Task: estimate the PBEsol+D3(BJ) result for Ba2OHI in P1, no. 1 (remark: doubtful: it includes the strain energy of another functional's geometry).
Answer: total-energy difference E − E(ordered C2/m) 50.96 meV per atom

Q: What does HSEsol give for Co2PdSe4 in P-1 (P-1 order) (remark: doubtful: it includes the strain energy of another functional's geometry)?
A: The total-energy difference E − E(ordered C2/m) is 99.59 meV per atom.